We ran DFT (r2SCAN) on Ag (space group Fm-3m) (in tension along [100], other stresses relaxed) (remark: past the first instability in r2SCAN) and found that its distance between the Ag-Ag neighbours that the load stretches most (at 27.5% tensile strain) is 3.251 Å, its distance between the Ag-Ag neighbours that the load stretches most (at 30% tensile strain) is 3.291 Å, its distance between the Ag-Ag neighbours that the load stretches most (at 32.5% tensile strain) is 3.330 Å, its distance between the Ag-Ag neighbours that the load stretches most (at 35% tensile strain) is 3.371 Å, its distance between the Ag-Ag neighbours that the load stretches most (at 37.5% tensile strain) is 3.411 Å and its distance between the Ag-Ag neighbours that the load stretches most (at 40% tensile strain) is 3.453 Å.